Simulation summary

| Formula | Symmetry | Theory | Result |
|---|---|---|---|
| Hg1 Se6 Sn5 | No. 12 | SCAN | DOS within ~0.4 eV of E_F 0.276 states/eV per atom |
| Al9 Nb1 Ta1 W1 | No. 42 | r²SCAN+SOC | DOS within ~0.4 eV of E_F 0.304 states/eV per atom |
| La3 Tl2 | No. 71 | hybrid DFT (HSE06) | DOS within ~0.4 eV of E_F 0.757 states/eV per atom; highest zone-center phonon frequency of the computed cell 118.9 cm⁻¹ |
| Al2 Co3 Mo1 | No. 123 | hybrid DFT (HSE06) | DOS within ~0.4 eV of E_F 0.214 states/eV per atom |